Computed values

crystal; symmetry; system; method; remark; result
monoclinic Zn₄Hg₂SeSTe₄; C2; -; revTPSS; -; hole eff. mass (directional harmonic avg.) 0.118 m0
CaSnZr2O6; P4/mmm; -; GGA-PBE; doubtful; hole eff. mass (directional harmonic avg.) 1.559 m0
monoclinic In₃GaTeSe₃; Pm; -; r2SCAN+D3(BJ); -; hole eff. mass (directional harmonic avg.) 0.217 m0
MgHgSeTe; Pmm2; -; r²SCAN; -; hole eff. mass (directional harmonic avg.) 0.225 m0
Rh2O3; R-3c; -; PW91; -; hole eff. mass (directional harmonic avg.) 2.242 m0
CdI2; -; sheet; LDA; doubtful; hole eff. mass (directional harmonic avg.) 0.649 m0
CaH4ZnO4; -; sheet, -0.5% biaxial strain in its plane; rev-vdW-DF2; doubtful; hole eff. mass (directional harmonic avg.) 1.256 m0
hexagonal silica; P6₂22; -1% uniaxial strain along [0001]; r²SCAN; doubtful; hole eff. mass (directional harmonic avg.) 2.395 m0
trigonal BeCd₂S₂Se; P3m1; -; r²SCAN; -; hole eff. mass (directional harmonic avg.) 0.387 m0
tetragonal Sn₂AlTaO₆; P4/mmm; -; GGA-PBE; -; hole eff. mass (directional harmonic avg.) 0.376 m0
matlockite (PbFCl); -; +1.5% biaxial strain in the (001) plane; LDA; -; hole eff. mass (directional harmonic avg.) 1.565 m0
rhombohedral BiIn₃O₆; R3; +2.4% biaxial strain in the (11-20) plane, other dimensions held; PW91; doubtful; hole eff. mass (directional harmonic avg.) 2.618 m0
tetragonal SnPbZr₂O₆; P4/mmm; -; GGA-PBE; doubtful; hole eff. mass (directional harmonic avg.) 0.460 m0
rhombohedral SrAl₂B₂Se₇; R32; -; PW91; doubtful; hole eff. mass (directional harmonic avg.) 4.456 m0
orthorhombic Ga₃AlP₂Sb₂; I2₁2₁2₁; -; GGA-PBE; doubtful: the gap is so narrow that the bands may be inverted; hole eff. mass (directional harmonic avg.) 0.080 m0
InGaSe₂; -; 2D form, +1.5% biaxial strain in its plane; GGA-PBE; -; "hole eff. mass (directional harmonic avg.) 2.614 m0; strain energy per atom 2.922 meV atom⁻¹; average in-plane stress σ_2D (+ tensile, − compressive) 1.020 N/m"
monoclinic Pb₂P₂S₇; C2; +1% uniaxial strain along [001], other dimensions held; GGA-PBE; doubtful: it relaxed to a cell whose proportions differ from the given one's by over 8%; "hole eff. mass (directional harmonic avg.) 1.084 m0; strain energy per atom 0.453 meV atom⁻¹; uniaxial stress (tension positive) 0.507 GPa"
trigonal Cs₂AgCrCl₆; P3̄m1; -; GGA-PBE; -; "hole eff. mass (directional harmonic avg.) 3.457 m0; G_VRH 4.17 GPa; isotropic Young's modulus in the Voigt–Reuss–Hill (VRH) scheme 10.88 GPa; elastic stiffness coefficient c11 19.74 GPa; elastic stiffness coefficient c12 6.42 GPa; elastic stiffness coefficient c13 1.40 GPa"
trigonal TiGeSi₂O₈; P3m1; at 5 GPa; PBEsol+U; -; hole eff. mass (directional harmonic avg.) 1.857 m0
CsLiCrO4; F-43m; -; PBE+U; doubtful; hole eff. mass (directional harmonic avg.) 2.886 m0
rhombohedral BaCdF₄; R3̄m; -; GGA-PBE; doubtful; hole eff. mass (directional harmonic avg.) 3.889 m0
monoclinic Si₅GeN₈; Pm; -1.6% biaxial strain in the (100) plane; AM05; -; hole eff. mass (directional harmonic avg.) 1.066 m0
tetragonal Ag₄FCl₃; P4/mmm; +0.5% biaxial strain in the (110) plane; GGA-PBEsol; -; "hole eff. mass (directional harmonic avg.) 0.662 m0; strain energy per atom 0.140 meV atom⁻¹; half-trace of the in-plane stress tensor (compression negative) 0.336 GPa"
orthorhombic Pb₃ZrTi₂O₉; Pmm2; +3% biaxial strain in the (010) plane, other dimensions held; GLLB-SC; -; hole eff. mass (directional harmonic avg.) 0.689 m0